Computed values

[r2SCAN+U] manganese vanadium bromide (MnVBr6) [R-3, No. 148]: magnetic moment per atom = 0.75 Bohr magnetons per atom
[r2SCAN] cesium hexafluorohafnate [P63mc, No. 186]: magnetic moment per atom = 0.00 Bohr magnetons per atom
[r2SCAN] As2 Si2 Te1 [Imm2, No. 44]: magnetic moment per atom = 0.00 Bohr magnetons per atom
[r2SCAN+D4] Nb2I6Cl [P-1]: magnetic moment per atom = 0.00 Bohr magnetons per atom